According to GFN1-xTB (tight binding), alpha-Si$_{3}$N$_{4}$ (+5.4% shear strain between [0001] and [11-20]) has an electron band mass of 0.96 m_e. In the lab, Si3N4 (amorphous) shows an electron mass of 0.5 m_e (film, approximate value).